Calculated properties

Crystal, Symmetry, Method, g(EF) [per eV per atom]
TiAu₄In, "Pmmm, orthorhombic", r²SCAN, 0.45
NiRhSb₆, "C2/m, monoclinic", r²SCAN+rVV10, 0.36
Sr₂InSn₃, "Cm, monoclinic", r²SCAN, 0.44
ordered Ta₀.₅Nb₀.₅Cr₂, "F-43m, cubic", r²SCAN, 0.89